Computed values

At the rev-vdW-DF2 level, CoH(PF3)4* → Co(PF3)4* + H* on Co(0001) (remark: it probably has a faster way to split) shows a TS Co···H distance (bond cleavage) of 1.84 Å, a magnitude of the imaginary frequency at the transition state in the rigid-slab approximation of 571 1/cm, a Bader charge on the adsorbate in the transition state (net) of -0.46 e and a zero-point energy correction to the forward activation energy of -0.15 eV. At the r²SCAN with a full core hole level, an O atom (neighbours Ga at 1.83 Å (which has 4 O), Zn at 1.92 Å (4 O), Zn at 2.03 Å (4 O), Zn at 2.14 Å (3 O); 2.46 Å from the defect) at an O vacancy (charge 0; the missing O was bonded to 1 Ga and 2 Zn; nearest metals Zn at 1.6 Å, Zn at 1.6 Å, Ga at 2.4 Å, Zn at 2.7 Å and Zn at 2.8 Å) in amorphous ternary oxide containing gallium and zinc in a mole ratio of 1 to 5 (spectrum broadened by 1 eV, photon energies calibrated using the experimental ZnO peak) (remark: not checked against measurements; a learned potential made the glass) shows an O K-edge absorption cross section at the 1st of 2 peaks of 1.20 Mb and an O K-edge XANES peak height (absolute cross section, 2nd of 2 peaks) of 0.42 Mb. At the PBEsol level, the band of the Si-O stretch of O bonded to Hf and Si (mixed with the Hf-O stretch of O bonded to Hf and Si; one mode per cell) at the reacting site before the step O-Hf(OMe)3* → O-HfH(OMe)2* + H2C=O (earlier: Hf(OMe)4 monomer binds at O-H and loses OMe as MeOH) on α-cristobalite SiO2(101) with 4.9 single silanols per nm² (1.6 nm² cell) (remark: such values missed their lab check in r2SCAN+rVV10) shows an ω_harm of 1024 1/cm. At the r2SCAN level, a Zn atom (bonded to 4 O; 2.40 Å from the defect) at an O vacancy (charge +2; the missing O was bonded to 1 Ga and 3 Zn; nearest metals Ga at 2.1 Å, Zn at 2.4 Å, Zn at 2.4 Å, Zn at 2.6 Å and Zn at 3.3 Å) in amorphous Ga-Zn oxide (Ga:Zn = 1:2) (remark: such values missed their lab check; a learned potential made the glass; includes a lasting rearrangement of the glass) shows a zinc-67 quadrupolar coupling C_Q of 14.9 MHz and a quadrupole asymmetry parameter η of 0.66. At the PBEsol on rescaled r²SCAN geometries (VASP) level, Si substituting for N at an intrinsic stacking fault (ISF) on (111) in aluminum nitride [F-43m] (net charge -1, measured from its energy in the bulk on whichever side of the polar fault is lower in energy) (remark: not checked against measurements; uncertain by about 0.02 eV from the potential step across the fault) shows a site energy at 0.3 Å from the fault center toward the anion face (hexagonal stacking) of 0.514 eV, a site energy at 2.2 Å from the fault center toward the cation face (hexagonal stacking) of 0.624 eV and a site energy E_site in cubic (ABC) stacking at a distance of 2.8 Å from the central plane of the fault in the anion-face direction of 0.098 eV. At the HSE06 on r²SCAN geometries level, an O atom (bonded to 1 In and 2 Ga; to 1 In, 2 Ga and 1 Zn without the defect; 3.14 Å from the defect) at an O vacancy (charge 0; the missing O was bonded to 2 In and 2 Ga; nearest metals Ga at 1.8 Å, In at 1.9 Å, Ga at 2.4 Å, In at 2.6 Å and Ga at 3.4 Å) in amorphous InGaZnO4 of low density (5.53 g/cm³) (remark: such values missed their lab check; a learned potential made the glass) shows a ¹⁷O quadrupolar coupling constant C_Q of 4.95 MHz. According to TASK, carbon substituting for hafnium near the interface of amorphous HfO2 on amorphous InGaZn4O7 (d = 1.2 Å from interface 1 into a-HfO2, local coordination 5 × O) (remark: one site in one model; one charge is only metastable; includes a wider rearrangement of the stack; the same calculation in HSE06 missed its lab check) has a (+1/0) charge transition level above the VBM of amorphous InGaZn4O7 of -0.28 eV. According to PBEsol (partly with r²SCAN force constants) + T-matrix, a Pt(Si) center in beta-silicon nitride (q = -4, Pt displaced from the lattice site after relaxation) (remark: not checked against measurements; the defect's scattering is probably a little low; a charged defect's resonance can depend on the cell's size; this method makes the pure crystal's conductivity far too high) has a lowest resonant phonon-scattering frequency, sharp or broad, from the scattering phase shifts of 2.3 THz. According to r²SCAN with a full core hole, an O atom (neighbours Ga at 1.84 Å (which has 4 O), Ga at 1.86 Å (4 O), Zn at 2.02 Å (4 O)) in amorphous Ga-Zn oxide (Ga:Zn = 1:1) (defect-free, quenched sample 2, 1 eV broadening, energy scale calibrated to ZnO's measured peak) (remark: such values missed their lab check; a learned potential made the glass) has an E_onset (O K-edge, σ = 0.25 Mb) of 532.68 eV, an intensity-weighted mean energy of the O K-edge absorption (528–548 eV) of 538.52 eV, an oxygen K-edge absorption peak energy (1st of 3 peaks) of 534.9 eV, an O K-edge XAS peak position (peak 2 of 3) of 536.6 eV and an energy of the 3rd of 3 peaks in the O K-edge XAS spectrum of 546.0 eV. At the HSE06 (relaxed in HSE06) level, F_O in amorphous In-Ga-Zn-O (In:Ga:Zn = 1:1:4) (on a fourfold-coordinated O site with Zn neighbors at 1.99, 2.03, 2.04 and 2.09 Å in the defect-free host) (remark: a learned potential made the glass; not checked against measurements; one site in one model) shows a Fermi level, counted upwards from the conduction band minimum, at which the ion takes two electrons and parts into a neutral O vacancy and a distant ion (charge +1) of 0.78 eV. According to HSE06, a N(i) center in zinc-blende ZnS [F-43m] (at the global minimum of its migration energy profile) (remark: a rival form or path lies close; not checked against measurements) has a min eig(P_ij), elastic dipole tensor, q = -1, E_F − E_VBM = 0 (positive for expansion) of 2.3 eV, an intermediate principal value of the force dipole tensor (elastic dipole, positive for dilation of the crystal) in the -1 charge state, E_F at the valence band top of 5.1 eV and a highest principal component of the elastic dipole tensor, P_max (charge state -1, Fermi level at the valence band maximum, positive for expansion of the host) of 9.4 eV. According to HSE06, a Nb(Bi) center in BiSbTe3 [P2/m] (alloy with ordered site occupancies) (remark: a charge may not be stable; this method missed its lab check) has a highest thermodynamically stable charge state of 2 e and a lower end of the stable charge-state range of -1 e.